Simulation summary

We ran WC on a neutral Ge vacancy defect in TiGeO4 (#109) (48-atom supercell, referenced to the pure elements) (remark: doubtful: it includes the strain energy of another functional's geometry) and found that its E_form is 9.93 eV.
We ran OFR2 on neutral Mg on the Ru site in Mg2RuSn (#194) (32-atom supercell, referenced to the pure elements) (remark: doubtful: it includes the strain energy of another functional's geometry) and found that its E_form is 0.57 eV.
We ran optB88-vdW on a neutral Ge vacancy defect in MgRuIrGe (#216) (32-atom supercell, referenced to the pure elements) (remark: doubtful: it includes the strain energy of another functional's geometry) and found that its E_form is 4.03 eV.
We ran mBEEF on a neutral O interstitial in K2Cd2STe2 (C2/m) (28-atom cell, from the pure elements) (remark: doubtful: it includes the strain energy of another functional's geometry) and found that its E_form is -0.99 eV.
When a neutral Cl vacancy defect in a sheet of Ag2HfCl6 (36-atom supercell, referenced to the pure elements) is calculated with r²SCAN+D3(BJ) (remark: doubtful: it includes the strain energy of another functional's geometry), the E_form is 3.84 eV.
When a neutral O vacancy defect (site 3 of 5) in NaBaScSi2O7 (#11) (24-atom supercell, referenced to the pure elements) is calculated with HSE06 hybrid DFT, the E_form is 6.00 eV.
When a neutral Sc vacancy defect (11-fold site) in Sc5Sn2Sb (#140) (32-atom supercell, referenced to the pure elements) is calculated with HSE06 hybrid DFT (remark: doubtful: it includes the strain energy of another functional's geometry), the E_form is 1.50 eV.
We ran HSE06 hybrid DFT on a neutral Ni interstitial in Ni5Ge3 (P63/mcm) (32-atom cell, Ni-rich) (remark: doubtful: it includes the strain energy of another functional's geometry) and found that its E_form is 0.26 eV.
When a neutral F interstitial in Ti2CF2 MXene (35-atom supercell, referenced to the pure elements) is calculated with PET-MAD-S 1.6 (machine-learned potential) (remark: doubtful: it includes the strain energy of another functional's geometry), the E_form is -2.29 eV.
We ran r²SCAN+rVV10 on a neutral In interstitial in ScInGe2O7 (#5) (33-atom supercell, referenced to the pure elements) and found that its E_form is 3.90 eV.
When a neutral Zn vacancy defect (next to 2 S and 2 Se) in Cd2ZnSSe2 (#6) (48-atom supercell, referenced to the pure elements) is calculated with r2SCAN meta-GGA, the E_form is 3.79 eV.
When a neutral Ga vacancy defect (6-fold site) in ordered MgGa1.5Al0.5O4 (#12) (28-atom supercell, referenced to the pure elements) is calculated with MACE-MPA-0+D3(BJ) (machine-learned potential), the E_form is 9.13 eV.
When a neutral Cu interstitial in RuCu3Al6 (#156) (40-atom supercell, referenced to the pure elements) is calculated with OFR2 (remark: doubtful: it includes the strain energy of another functional's geometry), the E_form is -0.33 eV.
When a neutral Se vacancy defect (site 7 of 7) in ordered InSe0.875S0.125 (#156) (48-atom supercell, referenced to the pure elements) is calculated with r²SCAN+D3(BJ), the E_form is 2.66 eV.
When a neutral Ga vacancy defect (site 3 of 5) in InGa5PAs5 (#6) (24-atom supercell, referenced to the pure elements) is calculated with r2SCAN meta-GGA (remark: doubtful), the E_form is 3.76 eV.
When a neutral K vacancy defect in ordered Rb0.5K0.5LiSe (#99) (48-atom supercell, referenced to the pure elements) is calculated with SCAN (remark: doubtful: it includes the strain energy of another functional's geometry), the E_form is 2.88 eV.
We ran DFT-LDA on a neutral Se vacancy defect in CuGaSnSe4 (#82) (35-atom supercell, referenced to the pure elements) (remark: doubtful: it includes the strain energy of another functional's geometry) and found that its E_form is 1.86 eV.
When neutral N at an interstitial site in VB (#62) (V-rich case, periodic cell with 32 atoms) is calculated with HSE06 hybrid DFT (remark: doubtful: it includes the strain energy of another functional's geometry), the E_form is 2.35 eV.
When a neutral Si vacancy defect in Ba2Au3Si (#25) (24-atom supercell, referenced to the pure elements) is calculated with HSE06 hybrid DFT (remark: doubtful: it includes the strain energy of another functional's geometry), the E_form is 0.53 eV.
We ran r2SCAN meta-GGA on a neutral Nb vacancy defect in ordered Ta0.5Nb0.5Al (#123) (32-atom supercell, referenced to the pure elements) and found that its E_form is 1.96 eV.
We ran vdW-DF2 on a neutral Sc vacancy defect in YSc4 (#12) (Y-rich case, periodic cell with 30 atoms) (remark: doubtful: it includes the strain energy of another functional's geometry) and found that its E_form is 1.52 eV.
We ran r2SCAN meta-GGA on a neutral O vacancy defect (site 4 of 4) in TiSi3O8 (#143) (36-atom supercell, referenced to the pure elements) and found that its E_form is 5.73 eV.
When a neutral N vacancy defect in SrNi2Si2N (#139) (30-atom supercell, referenced to the pure elements) is calculated with r2SCAN meta-GGA, the E_form is 2.61 eV.
When a neutral N vacancy defect (site 4 of 4) in ordered Y3Sc0.5Al0.5N4 (#10) (32-atom supercell, referenced to the pure elements) is calculated with PET-OMAD-S+D3(BJ) (machine-learned potential), the E_form is 4.26 eV.
We ran PET-OMat-S (machine-learned potential) on a neutral Sr vacancy defect (site 2 of 2) in Sr8BiSb5 (#82) (28-atom supercell, referenced to the pure elements) and found that its E_form is 3.22 eV.
When a neutral Fe vacancy defect (site 2 of 3) in Fe3Co3Pt2Ni2 (#99) (40-atom supercell, referenced to the pure elements) is calculated with r2SCAN meta-GGA, the E_form is 2.64 eV.
When a neutral Sn vacancy defect in Ti4InSnC2 (#187) (32-atom supercell, referenced to the pure elements) is calculated with HSE06 hybrid DFT (remark: doubtful: it includes the strain energy of another functional's geometry), the E_form is 1.94 eV.
We ran GGA-PBEsol on neutral Pt on the Al site (4-fold site) in CaPtPdAl2 (#129) (30-atom supercell, referenced to the pure elements) and found that its E_form is 0.93 eV.
When a neutral Cu vacancy in MoCuAl2 (P4/mmm) (32-atom cell, from the pure elements) is calculated with HSE06 hybrid DFT (remark: doubtful: it includes the strain energy of another functional's geometry), the E_form is 1.48 eV.
We ran GGA-PBEsol on a neutral La interstitial in La3SnO2 (I4/mmm) (30-atom cell, from the pure elements) and found that its E_form is 3.10 eV.
We ran r2SCAN meta-GGA on a neutral Se vacancy (site 1 of 3) in Cd5Zn2S4Se3 (R3m) (42-atom cell, from the pure elements) and found that its E_form is 2.60 eV.
We ran HSE06 hybrid DFT on a neutral Pb vacancy defect (site 1 of 3) in ordered PbS0.75Te0.25 (#38) (32-atom supercell, referenced to the pure elements) (remark: doubtful: it includes the strain energy of another functional's geometry) and found that its E_form is 2.62 eV.